We ran r2SCAN-D4//ωB97X-D3(BJ) on the gas-phase dissociative ionization e⁻ + SiMe(NMe2)2 → Si(NMe2)2⁺ + CH3 + 2 e⁻ (remark: not checked against measurements) and found that its thermochemical reaction threshold ΔE(0 K) is 9.03 eV.

When the gas-phase ion-pair formation e⁻ + Mn(EtCp) → Mn⁺ + EtCp⁻ + e⁻ is calculated with PBE0-D3(BJ)//ωB97X-D3(BJ) (remark: not checked against measurements), the thermochemical reaction threshold ΔE(0 K) is 8.00 eV.